Calculated properties

At the AM05 level, CaF2 (P42/mnm) (remark: doubtful: it includes the strain energy of another functional's geometry) shows a total energy relative to the CaF₂-type structure of 44.32 meV/atom.